{"compound": "hydrogenated amorphous silicon carbonitride (a-SiCN:H, 39 at.% H, Si36N22C28H54 cell)", "system": "reaction Si-C + H2S → Si-SH + H-C of one molecule with one Si-C bond, at one 1.85 Å bond picked as typical, with the attacked Si bonded to 1 H, 1 N and 2 C, and the leaving C to 1 H and 3 Si at angles of 106°, 110° and 116° to the bond", "method": "r2SCAN+rVV10", "remark": "this method missed its lab check on reaction energies; the glass is a bond-switching model", "reaction energy relative to the gas-phase molecule and the pristine glass (negative = exothermic) [eV]": 1.26}
{"compound": "the reaction PtCl2* → PtCl* + Cl* on Si-terminated PtSi(011) (axes b < a < c)", "method": "optB88-vdW//rev-vdW-DF2", "remark": "this method puts whole depositions too far uphill", "energy of reaction with all species adsorbed separately [eV]": -0.61}
{"compound": "otherwise saturated H/Si(110) surface", "system": "reaction BH2* + H* → BH* + H2(g) (elimination from an adsorbed fragment; the group's H leaves with the other site's H, and its B atom bonds to that site) at two bonded surface atoms (Si-BH2 and Si-H), 1.25 nm² cell", "method": "HSE06-D3(BJ)//r2SCAN+rVV10 with a CCSD(T) cluster correction", "remark": "not checked against measurements", "reaction energy ΔE with the products at infinite separation [eV]": 2.07, "reaction energy (to the adsorbed products, before desorption) [eV]": 2.02, "energy cost of releasing the product molecule from the surface into the gas phase [eV]": 0.05}
{"compound": "the reaction CH2CH2I* → C2H4* + I* on Ir(111)", "method": "r2SCAN+rVV10//rev-vdW-DF2", "remark": "not checked against measurements", "energy of reaction with all species adsorbed separately [eV]": -1.58}